gas-phase formation of Al(CH₃O)₂Cl and HCl from Al(CH₃O)Cl₂ and CH₃OH by protonolysis / ωB97X-D3(BJ) / d(Al-Cl) for the reacting bond of reactant 1 2.08 Å / Mayer's bond order for the reacting aluminum-chlorine bond in the first-listed reactant 1.22 / first reactant's Hirshfeld charge on aluminum 0.60 e / reacting H-O bond distance in reactant 2 0.96 Å / Mayer bond order (MBO) of the reactive H–O bond in the second reactant 0.98
reaction intermediate along the gas-phase insertion pathway from AlCl₃ and GeH₂ to Al(GeH₂Cl)Cl₂, S = 0, new bonds formed and old bonds not yet broken / ωB97X-D3(BJ) / Al-Cl internuclear distance for the bond broken in going from reactants to products 2.29 Å / Al-Cl MBO (bond broken on reaction) 0.69 / r(Al–Ge) for the bond made in the reaction 2.41 Å / Mayer bond order of the new Al–Ge bond made by the reaction 0.78 / r(Ge–Cl) for the bond made in the reaction 2.40 Å / Mayer bond order of the new Ge–Cl bond made by the reaction 0.56
abstraction saddle point of the gas-phase reaction AlCl₃ + GeH₃ → AlCl₂ + GeH₃Cl, S = 1/2 pathway / ωB97X-D3(BJ) / bond-breaking Al···Cl distance 2.21 Å / Mayer bond order of the scissile aluminum–chlorine bond 0.91 / Ge-Cl distance (forming bond) 2.48 Å / Mayer bond order between the bond-forming Ge and Cl atoms 0.46